Computed values

Task: estimate the PET-OMAD-S (machine-learned potential) result for hexagonal ZrMoN₂ (P6̄m2) (+1% biaxial strain in the (0001) plane, other dimensions held).
Answer: strain energy 4.004 meV per atom and direction-averaged in-plane stress σip (positive for tension) 5.865 GPa

Task: estimate the PET-OMAD-S (machine-learned potential) result for Ga2AlP3 (P3m1) (+2.4% shear strain between [11-20] and [1-100]).
Answer: strain energy 1.794 meV per atom and shear stress σs 1.173 GPa

Task: estimate the PBEsol result for monoclinic PtPdNi₂Si₄ (Pm) (+2.4% biaxial strain in the (010) plane) (remark: doubtful).
Answer: strain energy 8.965 meV per atom

Task: estimate the PET-OMat-S (machine-learned potential) result for hexagonal NiSe (P63/mmc) (+2% biaxial strain in the (0001) plane).
Answer: strain energy 6.179 meV per atom and direction-averaged in-plane stress σip (positive for tension) 3.135 GPa

Task: estimate the Tersoff (force field) result for 18H-silicon carbide (-1% biaxial strain in the (11-20) plane).
Answer: strain energy 3.709 meV per atom and direction-averaged in-plane stress σip (positive for tension) -5.998 GPa

Q: What does SevenNet-0 (machine-learned potential) give for orthorhombic GeSi₂N₄ (Imma) (-0.8% biaxial strain in the (001) plane)?
A: The strain energy is 1.548 meV per atom and the direction-averaged in-plane stress σip (positive for tension) is -3.466 GPa.

Q: What does PBEsol give for tetragonal Na₄SSe (P4/mmm) (-1% biaxial strain in the (001) plane)?
A: The strain energy is 1.284 meV per atom and the direction-averaged in-plane stress σip (positive for tension) is -0.580 GPa.

Task: estimate the PET-MAD-S 1.6 (machine-learned potential) result for monoclinic Na₅AgF₆ (P2/m) (+1.6% uniaxial strain along [100]).
Answer: strain energy 0.646 meV per atom and σ_uniaxial (tensile > 0) 1.036 GPa

Q: What does PBEsol give for trigonal CdZnO₂ (P3m1) (+4.5% biaxial strain in the (0001) plane, other dimensions held)?
A: The strain energy is 36.90 meV per atom and the direction-averaged in-plane stress σip (positive for tension) is 8.859 GPa.

Q: What does PET-MAD-S 1.6 (machine-learned potential) give for A15 Mo₃Ga (Pm3̄n) (+2% biaxial strain in the (001) plane)?
A: The strain energy is 15.53 meV per atom and the direction-averaged in-plane stress σip (positive for tension) is 8.282 GPa.

Task: estimate the GFN1-xTB (tight binding) result for B20 cobalt monosilicide (P2₁3) (-1% biaxial strain in the (001) plane).
Answer: strain energy 2.552 meV per atom and direction-averaged in-plane stress σip (positive for tension) -3.615 GPa

Task: estimate the r2SCAN+rVV10 result for hexagonal Al₂SeS (P6̄m2) (-2.25% biaxial strain in the (0001) plane, other dimensions held).
Answer: strain energy 11.06 meV per atom and direction-averaged in-plane stress σip (positive for tension) -3.463 GPa

Task: estimate the MACE-MPA-0 (machine-learned potential) result for monoclinic Zr₅CN₄ (C2/m) (+3% biaxial strain in the (001) plane, other dimensions held).
Answer: strain energy 37.93 meV per atom and direction-averaged in-plane stress σip (positive for tension) 15.01 GPa

Q: What does PBEsol give for orthorhombic dicalcium germanide (-1% biaxial strain in the (001) plane)?
A: The strain energy is 1.264 meV per atom and the direction-averaged in-plane stress σip (positive for tension) is -0.678 GPa.

Task: estimate the PET-OMat-S (machine-learned potential) result for tetragonal rutile vanadium dioxide (+3% uniaxial strain along [100]).
Answer: strain energy 5.215 meV per atom and σ_uniaxial (tensile > 0) 5.500 GPa

Q: What does PET-OMAD-S (machine-learned potential) give for Pb5SnS4Se2 (C2/m) (+1.5% uniaxial strain along [010])?
A: The strain energy is 0.811 meV per atom and the σ_uniaxial (tensile > 0) is 0.651 GPa.

Q: What does PET-OMat-S (machine-learned potential) give for monoclinic WTi₃Si₂Ge₂ (Pm) (-3.6% biaxial strain in the (001) plane, other dimensions held)?
A: The strain energy is 41.00 meV per atom and the direction-averaged in-plane stress σip (positive for tension) is -12.86 GPa.

Q: What does PBEsol give for cubic Cs₂AgBiBr₆ (cesium silver bismuth bromide) (Fm3̄m) (-0.8% biaxial strain in the (001) plane)?
A: The strain energy is 0.783 meV per atom and the direction-averaged in-plane stress σip (positive for tension) is -0.438 GPa.

Q: What does PBE give for rutile TiO2 (P42/mnm) (+2.4% biaxial strain in the (001) plane, other dimensions held)?
A: The strain energy is 14.74 meV per atom and the direction-averaged in-plane stress σip (positive for tension) is 8.674 GPa.

Q: What does GFN1-xTB (tight binding) give for monoclinic Ga₆N₅P (Cm) (+3% uniaxial strain along [010])?
A: The strain energy is 5.071 meV per atom and the σ_uniaxial (tensile > 0) is 3.725 GPa.

Task: estimate the r2SCAN result for cubic strontium titanate (-1.5% uniaxial strain along [111]).
Answer: strain energy 2.722 meV per atom and σ_uniaxial (tensile > 0) -4.643 GPa

Q: What does PET-MAD-S 1.6 (machine-learned potential) give for Hg5Zn3S7Se (P3m1) (-1.5% biaxial strain in the (11-20) plane, other dimensions held)?
A: The strain energy is 4.849 meV per atom and the direction-averaged in-plane stress σip (positive for tension) is -2.232 GPa.

Task: estimate the PBE result for monoclinic ScTaO₄ (scandium tantalate) (P2₁) (+1% uniaxial strain along [100]).
Answer: strain energy 0.775 meV per atom and σ_uniaxial (tensile > 0) 2.453 GPa

Task: estimate the r2SCAN result for rhombohedral Ta₂Nb₂WC₅ (R3̄m) (+2% biaxial strain in the (0001) plane).
Answer: strain energy 15.96 meV per atom and direction-averaged in-plane stress σip (positive for tension) 11.64 GPa

Task: estimate the GFN1-xTB (tight binding) result for C (R-3m) (+2.4% biaxial strain in the (0001) plane).
Answer: strain energy 43.04 meV per atom and direction-averaged in-plane stress σip (positive for tension) 31.15 GPa

Task: estimate the PBE result for wurtzite zinc selenide (+3% biaxial strain in the (0001) plane, other dimensions held).
Answer: strain energy 14.20 meV per atom and direction-averaged in-plane stress σip (positive for tension) 3.598 GPa

Task: estimate the PET-OMat-S (machine-learned potential) result for orthorhombic In₄AlP₅ (Imm2) (-1.6% biaxial strain in the (100) plane).
Answer: strain energy 5.273 meV per atom and direction-averaged in-plane stress σip (positive for tension) -2.117 GPa

Task: estimate the r2SCAN result for NaLuS2 (R-3m) (+1.5% uniaxial strain along [1-100]).
Answer: strain energy 1.620 meV per atom and σ_uniaxial (tensile > 0) 1.614 GPa

Q: What does PET-OMat-S (machine-learned potential) give for trigonal HfMoCN (P3m1) (-1% biaxial strain in the (0001) plane)?
A: The strain energy is 4.818 meV per atom and the direction-averaged in-plane stress σip (positive for tension) is -6.910 GPa.

Q: What does PET-OMAD-S (machine-learned potential) give for orthorhombic Pb₂ZrSnO₆ (Amm2) (-1.5% biaxial strain in the (100) plane)?
A: The strain energy is 5.807 meV per atom and the direction-averaged in-plane stress σip (positive for tension) is -4.581 GPa.

Task: estimate the PET-OMat-S (machine-learned potential) result for orthorhombic GeSiO₄ (C222₁) (+1% uniaxial strain along [001]).
Answer: strain energy 0.177 meV per atom and σ_uniaxial (tensile > 0) 0.391 GPa

Task: estimate the rigid-ion Morse (force field) result for rhombohedral ZnSiO₃ (zinc metasilicate) (R32) (-3% uniaxial strain along [0001], other dimensions held).
Answer: strain energy 12.33 meV per atom and σ_uniaxial (tensile > 0) -14.98 GPa